Calculated properties

C2Cr2N3Ti3 (I4mm) was studied in PET-OMat-S (machine-learned potential), where its volume equals 9 Å³/atom. Within LDA, C2H18CdN2O12S2 (P-1) (at a pressure of 1 GPa) is found to have a calculated band gap of 4.8 eV. Cl6CsNiRh (P-31m) was studied in rev-vdW-DF2, where its largest spin moment on one atom equals 1.229 μB. TiWCo6 (Fm-3m) was studied in PET-OMat-S (machine-learned potential), where its longitudinal speed of sound in a polycrystal equals 5.962 km/s, its transverse speed of sound in a polycrystal equals 3.409 km/s and its elastic Debye temperature equals 499.9 K. Within PET-OMat-S (machine-learned potential), Hf3Rh (Cmcm) is found to have a bulk modulus of 124 GPa. Within optB88-vdW, Co3Fe8MnPd4 (P4mm) is found to have a net magnetic moment of 1.7 μB/atom. Within MACE-MPA-0 (machine-learned potential), CdHg2SSe2 (Imm2) is found to have a lowest optical phonon at the zone centre (negative if imaginary) of 24.84 cm⁻¹. Within LDA, As2Cd (I4_122) is found to have a median energy of the optical transitions of 2.652 eV.